1. dinickel germanide [Pnma], +4.5% shear deformation between [010] and [001]: DFT (PBE) average distance from each atom to its closest neighbor 2.376 Å, minimum first-shell distance around Ge 2.356 Å, longest center-to-vertex distance in the Ge coordination polyhedron 2.823 Å
2. rock-salt scandium monoantimonide, [001] axis strained uniaxially by +2%: revPBE calculated band gap Eg 0.0 eV
3. GeTiO4 [P2_1]: DFT (PBE) heat of formation -2.3 eV atom⁻¹
4. PtSSe [Cm], P3m1 ordered phase: r2SCAN meta-GGA (remark: doubtful) near-Fermi-level density of states (DOS, window half-width ≈ 0.4 eV) 0.146 states/eV per atom
5. ordered Cd0.5Zn0.5S [P3m1]: PET-OMAD-S (machine-learned potential) heat of formation -0.7 eV atom⁻¹
6. Hf2WSiC4 [P3m1]: DFT (PBEsol) calculated band gap Eg 0.0 eV
7. CsRbMnHgF6 [P4_2/mmc]: LDA+U (remark: doubtful: it includes the strain energy of another functional's geometry) ΔE vs. F-43m order -82.93 meV atom⁻¹
8. Ge2NPO [Cc]: DFT (PBEsol) calculated band gap Eg 2.2 eV
9. spinel Ni3O4, at 8 GPa: DFT (PBEsol) (remark: doubtful) highest spin moment of any atom 0.900 μB
10. PbMgSeTe [P3m1]: DFT-LDA atomic volume 33 A^3/atom
11. cubic SrVO3 [Pm-3m], +1% biaxial strain in the (111) plane, other dimensions held: PW91 near-Fermi-level density of states (DOS, window half-width ≈ 0.2 eV) 0.328 states/eV per atom, highest spin moment of any atom 0.000 μB
12. alpha-sodium aluminum dioxide [R-3m], [1-100] axis strained uniaxially by +0.5%: DFT (PBE) (remark: doubtful) hole eff. mass (directional harmonic avg.) 2.339 m_0
13. Sn2SSe3 [P-3m1], -3% biaxial strain in the (0001) plane: PBE+D3(BJ) atomic volume 24 A^3/atom
14. Mn2Co4GeSb [R-3m], (0001)-plane biaxial strain: -2%: DFT-LDA atomic volume 12 A^3/atom
15. ordered Mg0.5Zn0.5 [Pmma]: BLYP frequency of the lowest Γ-point optical mode (negative values denote imaginary frequencies) 101.0 cm⁻¹
16. Cr2AgTe4 [Fd-3m]: DFT (PBE) total magnetic moment per atom 0.8 Bohr magnetons per atom